DFT results

We ran HSE03 on RbAgBr2 (space group P-3m1) and found that its calculated smallest direct gap is 3.383 eV.

We ran r2SCAN+D4 on BiSbTe3 (space group P2_1/m, No. 11) ((001)-plane biaxial strain: +1%) and found that its calculated smallest direct gap is 0.304 eV.